DFT results

1. Al2 N1 O1 Sc6 (Fm3̄m, cubic): HSEsol (remark: without LO-TO splitting) highest zone-center phonon 546 cm⁻¹
2. Ba1 La1 Ni2 P2 (P3̄m1, trigonal), constrained to the BaLaNi₂As₂ lattice: HSE06 (remark: without LO-TO splitting) highest zone-center phonon 228 cm⁻¹
3. Se4 W1 Zr1 (P2/m, monoclinic), constrained to the ZrTiSe₄ lattice: r2SCAN+rVV10 (remark: without LO-TO splitting) highest zone-center phonon 257 cm⁻¹
4. Hf1 Se2 Te2 Ti1 (Pm, monoclinic), biaxially strained by +1% in the (100) plane: rVV10 (remark: without LO-TO splitting) highest zone-center phonon 245 cm⁻¹
5. MgScNS (P4/mmm): PET-OMat-S+D3(BJ) (machine-learned potential) (remark: without LO-TO splitting) highest zone-center phonon 472 cm⁻¹
6. Ba2 F2 Fe2 O1 S2 (I4/mmm, tetragonal): PBEsol (remark: without LO-TO splitting) highest zone-center phonon 452 cm⁻¹
7. Au2 Ge1 S1 Se2 (Imm2, orthorhombic): r2SCAN (remark: without LO-TO splitting) highest zone-center phonon 270 cm⁻¹
8. As2 Co1 O6 (P3̄1m, trigonal): PET-OMat-S (machine-learned potential) (remark: not the ground state; without LO-TO splitting) highest zone-center phonon 694 cm⁻¹
9. Cd1 Pb1 S1 Se1 (P6̄m2, hexagonal): HSE06 (remark: without LO-TO splitting) highest zone-center phonon 241 cm⁻¹
10. Al1 B1 P2 (R3m, rhombohedral), [0001] axis strained uniaxially by -1%: PET-OMat-S (machine-learned potential) (remark: without LO-TO splitting) highest zone-center phonon 717 cm⁻¹
11. Nb2 Pd3 (Immm, orthorhombic): HSE06 (remark: without LO-TO splitting) highest zone-center phonon 210 cm⁻¹
12. ordered Hf₀.₅Ti₀.₅Li (P4mm, tetragonal): MACE-MPA-0 (machine-learned potential) (remark: without LO-TO splitting) highest zone-center phonon 310 cm⁻¹
13. xenon (Xe) (P6₃/mmc, hexagonal), at 1.5 GPa: vdW-DF3-opt1 (remark: without LO-TO splitting) highest zone-center phonon 76 cm⁻¹
14. Ga1 In1 Li2 Se4 (I4̄, tetragonal), uniaxial [001] strain of +3%, laterally clamped: PBEsol (remark: without LO-TO splitting) highest zone-center phonon 340 cm⁻¹
15. In4NPAs2 (P-4m2): r2SCAN (remark: without LO-TO splitting) highest zone-center phonon 392 cm⁻¹
16. NiAs-type niobium monosulfide, [11̄00] axis strained uniaxially by -2%: HISS (remark: without LO-TO splitting) highest zone-center phonon 403 cm⁻¹